First-principles data

DFT (LDA) gives cubic Al₃S₄ (No. 215) a bulk modulus K of 54 GPa.
MACE-MPA-0 (machine-learned potential) predicts that trigonal V₂MoO₆ (No. 162) has a bulk modulus K of 172 GPa.
MACE-MPA-0 (machine-learned potential) gives orthorhombic Ti₂Rh₂Co₂ZnAl (No. 74) a bulk modulus K of 199 GPa.
hybrid DFT (HSE06) predicts that orthorhombic TiMoGe₂Si₂ (No. 22) has a bulk modulus K of 164 GPa.
SevenNet-l3i5 (machine-learned potential) predicts that trigonal Al₃As₂Se (No. 164) has a bulk modulus K of 80 GPa.
DFT (PBEsol) predicts that Rb2Al2As2O (C2/m) has a bulk modulus K of 34 GPa.
DFT (PBEsol) predicts that TaRu2Al5 (I4/mmm) (at 6 GPa) has a bulk modulus K of 175 GPa.
EAM (force field) predicts that tetragonal Ta₅Fe (No. 123) has a bulk modulus K of 173 GPa.
DFT (PBEsol) gives Mn4C (Pm-3m) (remark: doubtful) a bulk modulus K of 229 GPa.
r²SCAN+rVV10 gives trigonal CoGa₂S₄ (No. 164) a bulk modulus K of 47 GPa.
DFT (PBEsol) predicts that monoclinic Nb₁₀Cr (No. 12) has a bulk modulus K of 187 GPa.
hybrid DFT (HSE06) gives rhombohedral ordered Cd₀.₇₅Zn₀.₂₅Se (No. 160) a bulk modulus K of 52 GPa.
PET-MAD-S 1.6 (machine-learned potential) gives hexagonal CsPo (No. 194) a bulk modulus K of 13 GPa.
DFT (r2SCAN) gives Cr2O (Pbcn) a bulk modulus K of 273 GPa.
DFT (r2SCAN) predicts that cubic B₄SbAs₃ (No. 215) has a bulk modulus K of 129 GPa.
MACE-MPA-0 (machine-learned potential) gives InCuSc2O4 (P-6m2) a bulk modulus K of 132 GPa.